First-principles data

cubic boron arsenide, beryllium-silicon pair (Be(B)–Si(B)), charge 0, atom: Be with 4 As at 2.13 Å, part of the defect by r2SCAN ΔSCF (remark: such values missed their lab check, which had only other elements; one k-point can split like atoms by about 0.3 eV; functionals differ on Be's initial-state shifts) → initial-state Be 1s binding-energy shift with respect to the Be_B defect with charge -1 0.50 eV, final-state contribution to the Be 1s core-level shift relative to Be on the B site in charge state -1 0.00 eV